{"formula": "Hf3GeO8", "sg": "I-42m", "case": "using the Hf3SiO8 cell parameters", "xc": "HSE06", "B0 [GPa]": 251}
{"formula": "SrMgLiSi2", "sg": "P42/mmc", "xc": "PBEsol", "B0 [GPa]": 50}